First-principles data

When AlHBr2(ads) → AlHBr(ads) + Br(ads) on the W(110) surface is calculated with rev-vdW-DF2 (remark: this method missed its lab check; the saddle is mainly another motion than the bond's breaking), the activation barrier from the adsorbed reactant is 0.06 eV and the energy of the transition state relative to the gas-phase reactant is -2.93 eV. We ran optB88-vdW//rev-vdW-DF2 on the reaction MoO2Br2* → MoOBr2* + O* on Mo(110) precovered with 10.7 H per nm² (1.12 nm² cell) (remark: the same calculation in rev-vdW-DF2 missed its lab check on clean surfaces' barriers; it may split as it lands; the layer rearranges into a higher form than its reference, and a lower one may exist) and found that its activation barrier from the adsorbed reactant is 0.45 eV.